PBEsol run on CmPt2 in Fd-3m, +0.5% uniaxial strain along [111] finished: net spin moment = 2.31 μB/atom